Computed values

Q: What does r2SCAN+rVV10 give for a supported cluster of 6 antimony atoms on bare β-Si₃N₄(0001) (lowest form found, unreacted with the surface) (remark: this method missed its lab check; a larger cell may hold a lower, longer shape; the surface is metastable, as it has a lower form; the flat form isn't level)?
A: The −E_form per atom of the adsorbed cluster, relative to isolated adatoms (positive = stable) is 0.56 eV, the single-atom removal energy, referenced to an isolated adatom on the surface is 0.33 eV, the E_bind per atom, free-atom reference (positive = stable) is 3.63 eV and the E_frag (4 + 2 atoms, fragments adsorbed) is -1.60 eV.